Hf2ZrVN4 (space group R3m, rhombohedral) | PBEsol+DMFT | long-time d-shell moment in the paramagnet (maximum over sites) 1.878 Bohr magnetons | max. instantaneous d moment 2.392 Bohr magnetons
MgZrRhCu (space group F-43m, cubic), Sc_Zr, 1 in 8 | PET-OMAD-S (machine-learned potential) | substitution energy -0.22 eV
Ta3W, (110) film, about 9 Å thick | DFT (LDA) | density of electronic states g(E) within roughly 0.2 eV on either side of the Fermi level 0.991 states/eV per atom
CoPtNiCuAl4 (space group I4mm) | MACE-MPA-0 (machine-learned potential) | atomic volume 12.8 Å^3/atom
Y3Co3In (space group Cmcm, orthorhombic), Cd_In, 1 in 6 | DFT-PBEsol | density of electronic states g(E) within roughly 0.4 eV on either side of the Fermi level 0.936 states/eV per atom | spin polarization near the Fermi level -7.59 % | net spin magnetic moment per cell 4.55 Bohr magnetons | largest atomic spin magnetic moment 0.489 Bohr magnetons
TiTa3Mn8 (space group P3m1, trigonal) | DFT-PBEsol | cell parameter a 4.730 angstrom | unit-cell parameter c 7.773 angstrom
4H-ZnS (space group P63mc, hexagonal), Ti_Zn (site 2 of 2), 1 in 16 | DFT-r2SCAN | net spin magnetic moment per cell 2 Bohr magnetons | largest atomic spin magnetic moment 1.479 Bohr magnetons
TaCo5Al4 (space group P4/mmm, tetragonal) | mBEEF (remark: doubtful: it includes the strain energy of another functional's geometry) | ΔE_f -0.60 eV/atom
Mg4PdAu2, (0001)-cut slab, about 15 Å thick (on the ordered crystal's own axes), with Al for the outermost Mg | rev-vdW-DF2 | WF 4.54 eV
Mg10NiRh7Bi2 (space group I4/mmm, tetragonal), close pair | DFT (LDA) | density of electronic states g(E) within roughly 0.4 eV on either side of the Fermi level 0.535 states/eV per atom
V5MnRu6 (space group Cmmm, orthorhombic), (010) surface, 18.9 Å film | DFT-PBEsol (remark: not the ground state) | ⟨d_NN⟩ 2.514 angstrom | film thickness (nucleus to nucleus) 16.98 angstrom | separation of the closest pair of atoms 2.404 angstrom
Fr8Hg2AsP3 (space group Pm, monoclinic) | r²SCAN+D4+SOC (remark: doubtful: it includes the strain energy of another functional's geometry) | formation energy referenced to the R-3m phases of Fr4HgP2 and Fr4HgAs2 0.437 meV atom⁻¹
Ag8Al3 (space group C2/m, monoclinic) | MACE-MPA-0 (machine-learned potential) | G_VRH 20.24 GPa | modulus of elasticity (Hill average) 56.27 GPa | VRH Poisson's ratio 0.390 | polycrystalline longitudinal elastic wave velocity v_l 3.669 km/s | v_t (polycrystal) 1.558 km/s | Θ_D (elastic) 203.6 K
ZnIn2SnSb4 (space group I-42m, tetragonal) | DFT-PBEsol | G_VRH 21.50 GPa | modulus of elasticity (Hill average) 55.60 GPa | C11 63.83 GPa | C12 35.16 GPa | C13 34.94 GPa | C33 65.30 GPa
Y2Hf2N3 (space group C2/m, monoclinic) | PET-OMAD-S (machine-learned potential) | atomic volume 14.8 Å^3/atom
PbBiVO5 (space group P-1, triclinic), neutral Vac_Bi, 32-atom cell | DFT-r2SCAN | mean outward NN displacement Δr around the defect 0.234 angstrom | largest displacement of a host atom 0.865 angstrom
SrBiAs (space group Cmcm, orthorhombic), (001) surface, 10.8 Å film | DFT-r2SCAN | ⟨d_NN⟩ 2.909 angstrom | film thickness (nucleus to nucleus) 8.928 angstrom | separation of the closest pair of atoms 2.419 angstrom
PtTe2 (space group P-3m1, trigonal), Sn_Te, 5.56% Sn | r²SCAN+SOC | density of electronic states g(E) within roughly 0.4 eV on either side of the Fermi level 0.339 states/eV per atom
PtNi2Ag3O6 (space group C2/m, monoclinic), neutral Ni_Ag (site 1 of 2), 36-atom cell | mBEEF | density of electronic states g(E) within roughly 0.4 eV on either side of the Fermi level 0.314 states/eV per atom | spin polarization near the Fermi level 70.46 % | net spin magnetic moment per cell 9.726 Bohr magnetons | largest atomic spin magnetic moment 1.496 Bohr magnetons
Sc2RuZn2 (space group I4/mmm), (110) surface, 9.1 Å film | DFT-r2SCAN | ⟨d_NN⟩ 2.658 angstrom | film thickness (nucleus to nucleus) 7.017 angstrom | separation of the closest pair of atoms 2.598 angstrom
RhAl3 (space group P63/mmc), (11-20) surface, 8.5 Å film | DFT-PBEsol | surface energy per unit area 1.38 J m⁻²
Fe2RuB3 (space group R32) | SCAN+rVV10 | ΔE_f -0.11 eV/atom
ordered Ge0.75Si0.25 (space group Cmcm, orthorhombic), neutral Cu_i, 32-atom cell, Ge-rich | AM05 (remark: doubtful: it includes the strain energy of another functional's geometry) | defect formation energy 1.51 eV
CePdSb (space group P63/mmc) | DFT-r2SCAN | density of electronic states g(E) within roughly 0.2 eV on either side of the Fermi level 0.295 states/eV per atom | spin polarization near the Fermi level 75.61 % | largest atomic spin magnetic moment 0.979 Bohr magnetons; vs expt.: CePdSb (phase not stated): ordered moment 0.9 μB (for Ce, low temperature)